Calculated properties

| formula | case | functional | remark | maximum total electron-impact ionization cross section [Å²] |
|---|---|---|---|---|
| gaseous GeBr3 | name: tribromogermyl radical | binary-encounter-Bethe (BEB) theory on G0W0 levels//ωB97X-D3(BJ) | this method missed its lab check | 16.3 |